First-principles data

crystal & system & theory & remark & result \\
\hline
low-cristobalite SiO$_{2}$(101) carrying 4.9 surface-bound NH$_{2}$ species per nm² & reaction N-H* + MoCl5 → N-MoCl4* + HCl, supercell area 1.63 nm², p$_{gas}$ = 10 Pa & transition-state theory on rev-vdW-DF2//r2SCAN+rVV10 & this method missed its lab check on sticking probabilities; the slab has a lower form; the surface is metastable, as it has a lower form & Arrhenius activation energy of the reaction from the adsorbed state (250 °C) 0.46 eV; log10 of the rate constant of the reaction from the adsorbed state in s⁻¹ (250 °C) 7.9; log10 of the reaction probability per collision (250 °C) 0.0 \\
amorphous Si3N4 with 4.3 NH2 and 4.3 NH per nm² & reaction NH2* + ethanedithiol → C2H5S2* + NH3 (ethanedithiol = 1,2-ethanedithiol), 1.16 nm² cell, gas at 10 Pa & transition-state theory on optB88-vdW//r2SCAN+rVV10 & r2SCAN+rVV10 missed its lab check on sticking probabilities; a higher saddle may lie on the way; its edge-sharing tetrahedra may be unusually reactive; one patch of a glass that a learned potential made; the saddle covers only part of the step; the slab has a lower form & Arrhenius activation energy of the reaction from the adsorbed state (250 °C) 0.96 eV; log10 of the rate constant of the reaction from the adsorbed state in s⁻¹ (250 °C) 1.8; log10 of the reverse rate constant in s⁻¹ (250 °C) 12.2; log10 of the reaction probability per collision (250 °C) -7.2 \\